* ScNi$_{8}$Au$_{3}$ [R3m, #160], neutral Au vacancy (VAu) (next to 1 Au, 12 Ni and 3 Sc), 36-atom supercell, referenced to the pure elements: DFT (PBEsol) defect formation energy 2.30 eV
* TaMo2SnS8 [P-6m2], neutral S vacancy (site 4 of 4), 36-atom cell, from the pure elements: SCAN+rVV10 (remark: doubtful: it includes the strain energy of another functional's geometry) defect formation energy 2.87 eV
* BiSb$_{2}$Te$_{4}$ [R$\bar{3}$m, #166], neutral Bi vacancy (VBi), 28-atom supercell, referenced to the pure elements: r2SCAN meta-GGA (remark: doubtful: it includes the strain energy of another functional's geometry) defect formation energy -0.94 eV
* Na$_{2}$LiTlCl$_{6}$ [R3, #146], neutral Na vacancy (VNa) (site 1 of 2), 40-atom supercell, referenced to the pure elements: DFT (PBEsol) (remark: doubtful: the cell's symmetry or starting geometry may have kept it from a lower structure) defect formation energy 5.05 eV
* Sc$_{3}$Ru$_{2}$In$_{3}$ [P31m, #157], neutral Sc-on-In antisite (ScIn), 24-atom supercell, referenced to the pure elements: DFT (PBEsol) defect formation energy -0.07 eV
* Au3Cu13 [Amm2], neutral B interstitial, 32-atom cell, Au-rich: DFT (PBEsol) defect formation energy 1.55 eV
* Ga2Al3As3Sb2 [Imm2], neutral Al-on-Ga antisite (next to 4 As), 30-atom cell, from the pure elements: rev-vdW-DF2 (remark: doubtful: it includes the strain energy of another functional's geometry) defect formation energy -0.44 eV
* Ti6CO2 [Pnnm], neutral Ti vacancy (site 1 of 2), 36-atom cell, from the pure elements: SOGGA (remark: doubtful: it includes the strain energy of another functional's geometry) defect formation energy 3.66 eV
* Ga$_{2}$AlN$_{3}$ [C222$_{1}$, #20], neutral Ga vacancy (VGa) (site 1 of 2), 48-atom supercell, referenced to the pure elements: DFT-LDA (remark: doubtful: it includes the strain energy of another functional's geometry) defect formation energy 7.83 eV
* Li2IrSi3 [P63/mmc], neutral Si-on-Li antisite, 36-atom cell, from the pure elements: r2SCAN+rVV10 defect formation energy 1.96 eV
* KThCuS$_{3}$ [Cmcm, #63], neutral Th vacancy (VTh), 36-atom supercell, referenced to the pure elements: SevenNet-0+D3(BJ) (machine-learned potential) defect formation energy 8.66 eV
* YTi$_{2}$Rh$_{2}$ [I4/mmm, #139], neutral Rh vacancy (VRh), 25-atom supercell, referenced to the pure elements: r2SCAN meta-GGA defect formation energy 3.65 eV